First-principles data

cubic IrAl intermetallic in Pm-3m, cubic, one Cl atom captured by the Al monovacancy, Cl coordinated by 8 Ir and 6 Al / r²SCAN (remark: the real crystal is probably full of vacancies, unlike this ideal one) / shortest chlorine-iridium distance 2.72 Å / shortest chlorine-aluminum distance 2.97 Å / d(Cl–V_Al) with the vacancy at the nearest ideal Al site 0.00 Å
fcc Ir Σ5 (310)[001] symmetric tilt grain boundary with Cl segregant, solute in place of Ir, solute density per area 1.07 nm⁻² / r²SCAN / shortest chlorine-iridium distance 2.40 Å / Bader charge on the chlorine solute -0.35 e / solute-induced expansion normal to the boundary (relative to the clean boundary) 0.04 Å